{"formula": "reduced-density amorphous InGaZnO4 (ρ = 5.24 g cm⁻³)", "case": "Ga atom (bonded to 4 O; to 5 O without the defect; 2.81 Å from the defect) at interstitial H (charge -1; as H on metal; nearest metals Ga at 1.5 Å, Zn at 2.7 Å, Ga at 2.8 Å, Ga at 3.0 Å and In at 3.0 Å)", "xc": "r2SCAN", "remark": "not checked against measurements; a learned potential made the glass; usually not the lowest form at this charge; without the cell's charged background, about 0.2 eV higher per unit of positive charge; with the core hole its sign may differ", "initial-state Ga 1s binding-energy shift (relative to its element's mean in the defect-free film) [eV]": -0.26, "initial-state Ga 1s binding-energy shift (relative to the same atom without the defect) [eV]": 0.31}